Formula  System  Method  Remark  Result
O vacancy decorated with two H atoms in amorphous InGaZnO4 quenched at 3 K/ps  site-averaged, Fermi level at the conduction band minimum (n-type limit), ½O2 and ½H2 references  r2SCAN meta-GGA  a learned potential made the glass; not checked against measurements  formation energy (charge +2) 2.62 eV; formation energy (charge 0) 4.05 eV
α-cristobalite SiO2(101) with 4.9 Q3 silanols per nm²  etch step (*O)2(*S)SiF + HF(g) + HF(g) → (*O)(*S)SiF2 + *OH + HF(g) (HF breaking the Si-O back bond, with a second HF as the proton's relay; S in place of one of the site's O neighbours), in-plane supercell area: 1.63 nm2  HSE06-D3(BJ)//r²SCAN+rVV10  not checked against measurements; a better way to the gas may need less  desorption energy of the gaseous product 0.60 eV